DFT results

Ba2Sr2Ti3GeO12 [R-3m] was studied in a symmetry test for piezoelectricity, where its magnitude of d33 along [001] equals 0.0 pC/N, its maximum electromechanical coupling coefficient k_t² equals 0.0 %, its highest longitudinal piezoelectric charge constant equals 0.0 pC/N, its e33,max equals 0.00 C m⁻², its highest e31,f of a substrate-clamped film equals 0.00 C m⁻² and its g33,max equals 0 mV m/N.
indium gallium zinc oxide (ZnInGaO₄) [R3m] was studied in r²SCAN, for one domain at 0 K, where its magnitude of d33 along [001] equals 4.3 pC/N.
Ba(BH4)I [R3m] was studied in r²SCAN, for one domain at 0 K, where its magnitude of d33 along [001] equals 26.9 pC/N.
KInO₄H₄ [C2] was studied in r²SCAN, for one domain at 0 K, where its magnitude of d33 along [001] equals 0.0 pC/N.